Compound & Symmetry & Case & Method & Result \\
\hline
NbTi2HfSi8 & #6 & - & r²SCAN & ΔH_f -0.51 eV atom⁻¹ \\
Ga3PAs2 & #44 & - & PBE & maximum first-shell As–neighbour separation r_max 2.486 angstrom \\
Li3N & P6/mmm & +2% biaxial strain in the (0001) plane & PBEsol & lowest zone-centre optic mode frequency (negative when imaginary) -38.94 1/cm \\
NiPdFe2 & #123 & under biaxial strain of +3% in the (001) plane, other dimensions fixed & vdW-DF-C09 & magnetization M 1.66 Bohr magnetons per atom \\
SnGa8GeO16 & #2 & (010) in-plane biaxial strain of -2% & r²SCAN & calculated band-gap energy 3.00 eV \\
Hf3PbBa2O9 & #123 & at 5 GPa & PET-MAD-S 1.6 (machine-learned potential) & cell volume per atom 14.0 Å3/atom \\
SnGeSeTe & #25 & - & PBEsol & G_H 17.95 GPa; Hill-averaged Young's modulus 47.21 GPa; Hill-averaged Poisson ratio 0.315; aggregate compressional wave velocity V_P 3.329 km s⁻¹; transverse sound velocity v_t of the polycrystalline aggregate 1.729 km s⁻¹; elastic Debye temperature θ_D 190.8 K \\
WMoO6 & Cmm2 & -1% uniaxial strain along [100] & PBE & calculated band-gap energy 1.06 eV \\